Simulation summary

| formula | system | method | remark | result |
|---|---|---|---|---|
| α-cristobalite SiO2(101) with 4.9 single silanols per nm² | C atom (in C7H12HfNS; bonded to H, 2 C and Hf; one of 5 alike) of the adsorbed product of the step O-Hf(C5H5)(NMe2)2* + H2S → O-Hf(C5H5)(NMe2)(SH)* + HNMe2 (earlier: HfCp(NMe2)3 binds at O-H and loses NMe2 as HNMe2), coverage 0.61 per nm² | PBEsol ΔSCF on r2SCAN+rVV10 geometries | its lab check passed, but had no case like this; the product may have lower forms | BE(C 1s) relative to E_vac of the surface prior to adsorption (single-line experimental calibration) 290.39 eV |
| gaseous 2,4-dimethyl-1,3-pentadiene (Hdmpd) | C atom (bonded to 2 H and C), free molecule | RPBE ΔSCF on r2SCAN+rVV10 geometries | - | C 1s BE (vs. E_vac, one-point calibration to experiment) 289.34 eV; C 1s core-level shift with respect to C bound to 4 H atoms in gaseous CH₄ -1.50 eV |